First-principles data

We ran r²SCAN+rVV10 on Co2 Nb3 Ni1 Si3 (P3m1, #156) and found that its D(E) averaged from about 0.2 eV below to about 0.2 eV above EF is 0.356 states/eV per atom.